Simulation summary

Crystal & Space group & Theory & Spectral width of the hyperbolic regime [eV] & Average interband ε₂ between 800 and 2500 nm \\
\hline
Rh$_2$YGeSi & No. 107 & r2SCAN & 0.00 & 31 \\